Calculated properties

monoclinic HfO2 [P21/c], Al on Hf's site next to N on O's site, charge +1, spin 1/2, on the O site with 3 Hf at a mean 2.08 Å, about C1 symmetry, nucleus: O with 1 Al at 1.87 Å and 2 Hf at 2.07 to 2.10 Å, 2.47 Å from the atom with the most spin / PBEsol on HSE06 geometries (remark: this charge is never the stable one) / isotropic ¹⁷O HFCC: -18.9 MHz / b(¹⁷O) in A∥ = a + 2b: -6.01 MHz / e²qQ/h for ¹⁷O: -1.51 MHz / net spin within the atom's Voronoi cell: 0.039 electrons
AlI$_{2}$_ad → AlI_ad + I_ad on Al-terminated γ-TiAl (110) / RPBE//rev-vdW-DF2 (remark: this method puts whole depositions too far uphill) / reaction energy relative to isolated adsorbed species, without coadsorbate interactions: 0.13 eV
TiSi$_{2}$ [Fddd], interstitial N diffusion, a < b < c / RPBE on rescaled r2SCAN geometries (remark: not checked against measurements) / energy barrier to diffusion parallel to the (001) plane uncorrected for zero-point vibrations: 0.85 eV / E$_{m}$ in the (001) plane (incl. r2SCAN ZPE): 0.81 eV
SH⁻ + V DEA channel of gaseous V(SH) / r2SCAN-D4//ωB97X-D3(BJ) (remark: not checked against measurements; a ground state's spin is unsure) / thermochemical threshold E$_{th}$(0 K): 1.61 eV
amorphous TiO2 with 4.1 OH per nm², reaction Hf(OiPr)4 → Hf(OiPr)3* + OiPr* (Hf(OiPr)4 = tetraisopropoxohafnium), 1.46 nm² cell / r2SCAN+rVV10 (remark: one patch of a glass that a learned potential made) / r(Hf–O) for the bond formed, product structure: 2.15 Å / r(O–Ti) for the bond formed, product structure: 1.77 Å
aqueous oxidation of the Si-H bond of Si(OSiH3)(SiH3)(OH)-H (a cluster model of silicon with oxygen) by H2O2, microsolvated by 3 additional H2O, c(etchant) = 1 mol/L, oxidation in multiple steps / PBE0-D3(BJ)/SMD//B3LYP-D4 (remark: this method missed its lab check) / ΔG‡ at 25 °C (maximum rise in G from the reactants or any prior minimum): 94.1 kJ mol⁻¹ / log10 of the Eyring rate constant per bond (s⁻¹) at 25 °C and 1 M etchant: -3.7
surface dissociation step CH$_{3}$CH$_{2}$CH$_{2}$CH* + * → CH$_{3}$CH$_{2}$CH$_{2}$C* + H* on Co/Si-terminated CoSi(100) / harmonic transition-state theory on rev-vdW-DF2 (remark: this method missed its lab check on barriers) / log10(k$_{f}$/s⁻¹) at 200 °C: 7.2 / log10(k$_{f}$/s⁻¹) at 300 °C: 8.2 / log10(k$_{f}$/s⁻¹) at 400 °C: 9.0 / base-10 logarithm of the per-site reverse rate constant in s⁻¹ at 300 °C and unit coverages: 9.6
amorphous AlOF (a-AlOF), reaction Al(CO)2* + 3 F* → Al vacancy + AlF3(CO)2(g) at a top Al atom (originally bonded to 4 F and 2 O), with surface reconstruction, 1.39 nm² surface cell / RPBE//r2SCAN+rVV10 (remark: not checked against measurements; a state may be metastable; one site of one small amorphous model) / energy required for desorption of the etch product: -0.21 eV
perovskite compound LaScO$_{3}$, (111)-oriented film under 0% biaxial strain, space group P21/c, pseudocubic axes with a ≤ b ≤ c, single domain, 0 K, constant strain / LDA (remark: not checked against measurements; functionals give different space groups) / average static dielectric constant: 30.3 / out-of-plane static dielectric constant: 29.4 / a-axis static dielectric constant: 30.7 / total (electronic + ionic) dielectric constant along b: 30.2 / static relative permittivity along the c axis: 30.2
amorphous In-Zn oxide (In:Zn = 1:1), O atom (bonded to 3 In and 1 Zn; 2.49 Å from the defect) at an O vacancy holding one H (charge -1; as H on metal; the missing O was bonded to 4 In; nearest metals In at 1.9 Å, In at 2.1 Å, In at 2.3 Å, In at 2.6 Å and Zn at 3.1 Å) / r2SCAN (remark: such values missed their lab check; a learned potential made the glass; it may ionize in a larger cell; metals trap two of the electrons, and in HSE06 such forms are almost never as stable as charge +1) / ¹⁷O quadrupolar coupling constant C_Q: 2.55 MHz / quadrupole asymmetry parameter η: 0.25
indium gallium oxide (amorphous, 1 In per 1 Ga), O atom (bonded to 1 In and 2 Ga; 3.16 Å from the defect) at an O vacancy (charge +2; the missing O was bonded to 1 In and 2 Ga; nearest metals Ga at 1.9 Å, In at 2.5 Å, Ga at 2.7 Å, In at 3.4 Å and Ga at 3.5 Å) / LAK on r2SCAN geometries (remark: such values missed their lab check; a learned potential made the glass; includes a lasting rearrangement of the glass) / ¹⁷O quadrupolar coupling constant C_Q: 3.94 MHz
interstitial O$_{2}$ in a-InGaZnO with In:Ga:Zn = 2:3:1, site: beside a void, form at q = 0: triplet O$_{2}$, metal bonds: none on either O / HSE06 (remark: a learned potential made the glass; not checked against measurements, and a related check on crystals missed; one site in one model) / trap depth E$_{c}$ − E$_{t}$ (0/2-): 0.77 eV / trap depth E$_{c}$ − E$_{t}$ (0/-): 0.30 eV / trap depth E$_{c}$ − E$_{t}$ (-/2-): 1.23 eV
β-Si3N4(0001) with 6.0 OH and 6.0 NH per nm², Mo(C6H6)2 adsorbed, 1.50 nm² cell / transition-state theory on ωB97M-V//r2SCAN+rVV10 (remark: not checked against measurements; a structure isn't fully relaxed; the slab has a lower form) / activation energy for molecular desorption from the Arrhenius equation at 250 °C: 0.66 eV / decadic logarithm of the molecular desorption rate constant in s⁻¹ at 150 °C: 8.7 / decadic logarithm of the molecular desorption rate constant in s⁻¹ at 250 °C: 10.2 / decadic logarithm of the molecular desorption rate constant in s⁻¹ at 350 °C: 11.2 / decadic logarithm of the molecular desorption rate constant in s⁻¹ at 450 °C: 11.9
chd adsorbed on Al-terminated RuAl(100), chd: 1,3-cyclohexadiene / rev-vdW-DF2 / vibrational zero-point energy change accompanying adsorption: -0.01 eV / q$_{ads}$ (Bader): -1.58 e / ΔΦ$_{ads}$ at an area of 1.07 nm² per adsorbate: 0.11 eV / upper end of the adsorbate's harmonic vibrational spectrum: 3046 cm-1
Rh(C$_{2}$H$_{4}$) adsorbed on the Rh(111) surface / rev-vdW-DF2 / minimum Rh-Rh bond length between adsorbate and surface: 2.45 Å / maximum Rh-C bond length within the adsorbate: 2.15 Å / r(C–H) within the adsorbate: 1.09 Å / d_C–C of the adsorbed species: 1.41 Å
[In(NH$_{2}$OH)(OH)(H$_{2}$O)$_{4}$]²⁺(aq), octahedral, singlet, ligand bound by 1 O on N, protonated at amine N; ligand, in any protonation state: hydroxylamine / B3LYP-D4/C-PCM with no outer waters / highest ν$_{harm}$: 3803 cm-1